First-principles data

Task: estimate the ωB97X-D3(BJ) result for the gas-phase abstraction reaction of RuH2(PF3)4 with NH2 to give RuH(PF3)4 and NH3.
Answer: length of the reacting Ru–H bond in the first reactant 1.63 Å, Ru–H Mayer bond order in the first reactant (reacting bond) 0.80 and Ru partial charge in the first reactant (Hirshfeld scheme) -0.03 e